First-principles data

Formula & Symmetry & System & Theory & Remark & Result \\
\hline
SiO2: α-quartz with 2 B and 3 O added, in charge state −2, structure c95ce1 & - & - & our DFT code (PBEsol) & - & net change in energy since the start -0.70 eV \\
ZnTe grown at 720 °C (anion share 1) with Li at a doping level of 10^16 cm⁻³ & - & - & VASP (PBEsol with hybrid band edges) & - & log10 of the hole concentration in cm⁻³ 16.95; log₁₀(compensating charge density/cm⁻³) 14; decimal logarithm of the solubility in atoms per cubic centimetre 20.48; dopant supersaturation -0.941 eV \\
GdCo3 & #12 & - & r2SCAN & - & formation energy -0.08 eV per atom \\
(10-12) BaBeSi surface & #194 & - & r2SCAN+rVV10 & - & specific surface energy 0.82 J/m² \\
WPt & #51 & - & PBE & - & magnetization M 0.00 μB/atom \\
KTl3UO5 & #11 & - & r2SCAN & - & magnetization M 0.00 μB/atom \\
Pd9Tl2Pb & I4mm & interstitial H & r2SCAN & - & binding energy of a single interstitial H atom 0.35 eV; V(host + one H atom) − V(host) 2.3 Å³; change in the cell's net magnetic moment due to a single hydrogen interstitial 0.00 μ_B \\
Sr2TeI2 & #164 & - & rev-vdW-DF2 & - & formation energy -1.75 eV per atom \\
WS2 grown at 1100 °C (anion share 0.8) with Nb at a doping level of 10^20.5 cm⁻³ & - & - & VASP (PBEsol) & an upper limit & log₁₀(compensating charge density/cm⁻³) 12 \\
Ta5As4 & I4/m & - & r2SCAN & - & formation energy -0.60 eV per atom \\
HfN-gated stack (high-k: 2.2 nm HfO2, IL: 0.7 nm SiO2) with the O plane co-doped with 1 C and 2 N & - & - & PBEsol interface line-up with HSE06 oxide band edges & - & effective workfunction 4.18 eV \\
(111) ReAl12 surface & #204 & - & r2SCAN & - & specific surface energy 1.27 J/m² \\
TiMoRu2As2 & P21/m & (101) surface & PET-MAD, on structures that it relaxed and DFT didn't & on (101), nearest to Ru & activation energy for dissociative chemisorption of N2(g) (ML potential energies and geometries) 0.85 eV; N2 dissociation barrier from the adsorbed state, with energies and relaxed structures from a machine-learned interatomic potential 1.90 eV; transition-state energy for N2 dissociation (MLIP energies and geometries) 0.85 eV \\
YCuTe2 & #62 & - & r2SCAN & - & average volume per atom 28.4 A^3/atom \\
PaAl4 & #63 & - & r2SCAN & - & formation energy -0.15 eV per atom \\
HF in the presence of O=C(O)C(F)(F)C(F)(F)F at 15000 Pa and 120 °C & - & - & B3LYP-D3(BJ) saddle energies with OrbMol vibrations in Eyring rates & the pressure is the additive's, beside 1,000 Pa of HF & fraction of the nitride etch rate due to the additive 1; base-10 logarithm of the etch rate of the nitride in nm/min 0.34; log10 selectivity towards nitride 9.02 \\